gas-phase reaction CHCNH2 → CHCNH + H by r2SCAN+rVV10//PBE0-D3(BJ) → reaction enthalpy at 298 K 326.5 kJ/mol
gas-phase reaction Y(NMe2)3 + H2O → Y(NMe2)2(OH) + HNMe2 by ωB97M(2)//PBE0-D3(BJ) (remark: not checked against measurements) → reaction enthalpy at 298 K -78.3 kJ/mol
reaction IrCl(CO)3(g) + SiH4(g) → Ir(SiH3)(CO)3(g) + HCl(g) by PBE0-D3(BJ)//ωB97X-D3(BJ) (remark: not checked against measurements) → reaction enthalpy at 298 K 24.6 kJ/mol
gas-phase reaction Al(C2H5)2(EtCp) → Al(cyclo[C(CH2CH2)CHCHCHCH])(C2H5) + C2H6 by optB88-vdW//PBE0-D3(BJ) (remark: not checked against measurements) → reaction enthalpy at 298 K 50.9 kJ/mol
the gas-phase ligand exchange WBr5 + Si2H6 → WHBr4 + SiH3SiH2Br by CCSD(T)//ωB97X-D3(BJ) (remark: not checked against measurements; strong spin-orbit coupling is left out) → reaction enthalpy at 298 K -4.1 kJ/mol
the gas-phase reaction YCl3 + NH3 → YCl2(NH2) + HCl by r2SCAN-D4//PBE0-D3(BJ) (remark: not checked against measurements) → reaction enthalpy at 298 K 110.6 kJ/mol
gas-phase reaction Zr(OMe)4 + H2S → Zr(OMe)3(SH) + MeOH by CCSD(T)//PBE0-D3(BJ) (remark: not checked against measurements) → reaction enthalpy at 298 K 35.5 kJ/mol
gas-phase reaction MoMe6 + H2O → MoMe5(OH) + CH4 by ωB97M-V//PBE0-D3(BJ) (remark: not checked against measurements) → reaction enthalpy at 298 K -128.9 kJ/mol, Gibbs energy of reaction at 298 K and 1 bar -127 kJ/mol, Gibbs energy of reaction at 500 K and 1 bar -126 kJ/mol, Gibbs energy of reaction at 700 K and 1 bar -124 kJ/mol
gas-phase reaction TaI5 + HCOOH → Ta(HCOO)I4 + HI by r2SCAN-D4//ωB97X-D3(BJ) (remark: the same calculation in ωB97M-V missed its lab check on transition metals' reaction enthalpies) → reaction enthalpy at 298 K -29.9 kJ/mol
gas-phase ligand-exchange reaction SiCl4 + BH3 → SiHCl3 + BH2Cl by CCSD(T)//ωB97X-D3(BJ) (remark: not checked against measurements) → reaction enthalpy at 298 K -12.8 kJ/mol
gas-phase reaction SiH4 → SiH3 + H by RPBE//PBE0-D3(BJ) (remark: not checked against measurements) → reaction enthalpy at 298 K 354.7 kJ/mol
gas-phase reaction RhCl(cod) + NH3 → Rh(NH2)(cod) + HCl, cod: 1,5-cyclooctadiene by ωB97M-V//PBE0-D3(BJ) (remark: not checked against measurements) → reaction enthalpy at 298 K 130.0 kJ/mol, Gibbs energy of reaction at 298 K and 1 bar 131 kJ/mol, Gibbs energy of reaction at 500 K and 1 bar 131 kJ/mol, Gibbs energy of reaction at 700 K and 1 bar 129 kJ/mol